At the PET-OMAD-S (machine-learned potential) level, SrSnO3 (R-3) (remark: without LO-TO splitting) shows a highest zone-center phonon frequency of 591 cm-1.
According to SevenNet-l3i5 (machine-learned potential), InZnPtZr (#216) (remark: without LO-TO splitting) has a highest zone-center phonon frequency of 139 cm-1.
At the PBEsol level, V5Ni (P2/m) (+1.5% biaxial strain in the (001) plane) (remark: doubtful: it relaxed to a cell whose proportions differ from the given one's by over 8%; without LO-TO splitting) shows a highest zone-center phonon frequency of 297 cm-1.
At the MACE-MPA-0 (machine-learned potential) level, Si2Ge3C (#44) (strained +2.25% in shear between [010] and [100]) (remark: without LO-TO splitting) shows a highest zone-center phonon frequency of 485 cm-1.
According to HSE06, Cd2MgS2Te (#156) (biaxial ε∥ = +3%, (0001) plane) (remark: without LO-TO splitting) has a highest zone-center phonon frequency of 298 cm-1.
At the r2SCAN level, MgNi2Sb (#225) (remark: without LO-TO splitting) shows a highest zone-center phonon frequency of 282 cm-1.
At the HSE06 level, CuNiRhHf (#47) (remark: without LO-TO splitting) shows a highest zone-center phonon frequency of 239 cm-1.
At the HSE06 level, Au3Sr2Si (#166) (remark: without LO-TO splitting) shows a highest zone-center phonon frequency of 194 cm-1.
According to PBEsol, Cd3Mg2S5 (#160) (biaxial ε∥ = +0.75%, (0001) plane) (remark: without LO-TO splitting) has a highest zone-center phonon frequency of 380 cm-1.
At the rVV10 level, W2CrSe4Te2 (P3m1) (-3.6% uniaxial strain along [0001]) (remark: not the ground state; doubtful; without LO-TO splitting) shows a highest zone-center phonon frequency of 329 cm-1.
According to PET-MAD-S 1.6 (machine-learned potential), Al6RhSr (#123) (remark: without LO-TO splitting) has a highest zone-center phonon frequency of 394 cm-1.
According to PBEsol, CdZnMgS3 (#1) (remark: without LO-TO splitting) has a highest zone-center phonon frequency of 351 cm-1.
According to rev-vdW-DF2, Ga2Au2CaSr (#164) (remark: without LO-TO splitting) has a highest zone-center phonon frequency of 197 cm-1.
According to r2SCAN, Ta3NaK2O9 (#164) (remark: without LO-TO splitting) has a highest zone-center phonon frequency of 928 cm-1.
According to PBEsol, Hg6S3SeTe2 (#156) (remark: without LO-TO splitting) has a highest zone-center phonon frequency of 267 cm-1.
At the PET-MAD-S 1.6 (machine-learned potential) level, Ga2Ti6C (#123) ([001] axis strained by +2%, remaining dimensions unchanged) (remark: without LO-TO splitting) shows a highest zone-center phonon frequency of 718 cm-1.